Compound  Symmetry  System  Theory  Remark  Substitution energy E_sub [eV]
Hf6CN  P-31c, #163  zirconium dopant on a hafnium site (Zr_{Hf}), 1 in 24  optB88-vdW  doubtful: it includes the strain energy of another functional's geometry  0.01
Zr2TaRh  P4/mmm, #123  tin dopant on a tantalum site (Sn_{Ta}), 1 in 8  rev-vdW-DF2  doubtful: it includes the strain energy of another functional's geometry  -0.63
Ba2GeSe4  P21/m, #11  tin dopant on a germanium site (Sn_{Ge}), 1 in 4  BLYP  doubtful: it includes the strain energy of another functional's geometry  -0.02
LaZnNiGe2  I-4m2, #119  gold dopant on a zinc site (Au_{Zn}), 1 in 5  BEEF-vdW  doubtful: it includes the strain energy of another functional's geometry  0.16
TiNbGaAl  Pmmm, #47  zirconium dopant on a titanium site (Zr_{Ti}), 1 in 8  DFT-PBEsol  -  0.23
BaPdGeSi2  I4mm  Pb substituting for Ge, 1 in 5  DFT-r2SCAN  -  0.41
Cu3NiTe4  P-43m  Br substituting for Te, 1 in 16  DFT-HSE06  doubtful: the cells may differ in a second way, such as a distortion that only some of them made, so their differences needn't come from the stated change  -1.18
TaAlB  C2/c, #15  gallium dopant on a boron site (Ga_{B}), 1 in 10  DFT-HSE06  doubtful: it includes the strain energy of another functional's geometry  2.97
WTiMo2S8  Pmm2, #25  scandium dopant on a molybdenum site (Sc_{Mo}) (site 2 of 2), 1 in 4  PET-OMAD-S (machine-learned potential)  doubtful: it includes the strain energy of another functional's geometry  -0.27
AuSb2S2  P-1, #2  nickel dopant on a gold site (Ni_{Au}), 1 in 6  rVV10  -  -0.18
Sc3Rh2In4  P-6  Ga substituting for In (12-fold site), 1 in 12  PET-OMat-S (machine-learned potential)  -  -0.35
zeta′-Au5Sn  -  indium dopant on a gold site (In_{Au}) (next to 10 Au and 2 Sn), 1 in 20  DFT-PBEsol  doubtful  -0.39
KLiPdCl6  P312, #149  fluorine dopant on a chlorine site (F_{Cl}), 1 in 36  DFT-HSE06  -  -1.50
Si8CGe7  Pm, #6  gallium dopant on a silicon site (Ga_{Si}) (site 3 of 8), 1 in 16  r²SCAN+D3(BJ)  -  0.51
alpha-PbO2-type SnO2  Pbcn  Pd substituting for Sn, 1 in 8  DFT-PBEsol  -  4.30
ZrTa3Ir4Si4  Pm, #6  molybdenum dopant on a tantalum site (Mo_{Ta}) (next to 6 Ir, 5 Si and 4 Ta), 1 in 6  rev-vdW-DF2  doubtful: it includes the strain energy of another functional's geometry  0.81